Crystal, Space group, Case, Method, Computed band gap [eV]
Mg4CuZn, I422, -, HSE12, 0.0
delafossite CuAlO2, R-3m, -, HSE06, 3.5
HfSe, P63/mmc, on the lattice of TiSe, PBEsol, 0.0
TiF (titanium(I) fluoride), R-3m, +2% biaxial strain in the (0001) plane, HSE06+D3(BJ), 0.0
HfTeH2, R3m, -, r²SCAN, 0.5
Nb2IrPd, P4/mmm, -, HSE06, 0.0
CsSnF2Br, Cm, -1.5% uniaxial strain along [010], HSE06, 3.8
ZnPbO3, R32, -, r2SCAN+rVV10, 0.2